{"formula": "TlCu2Se2", "sg": "I4/mmm", "xc": "DFT (r2SCAN)", "shear modulus [GPa]": 18, "Young's modulus [GPa]": 46}